Calculated properties

Crystal; Symmetry; Case; Method; ∫(ρ↑ − ρ↓) dV over the atom's Voronoi cell [electrons]
diamond cubic elemental silicon; Fd-3m, #227; As–Pt complex (As(Si)–Pt(Si)), charge 0, spin 1/2, about Cs symmetry, nucleus: Si with 1 Pt at 2.31 Å and 3 Si at 2.33 to 2.39 Å, 2.31 Å from the atom with the most spin; DD-PBE0 on HSE06 geometries; 0.018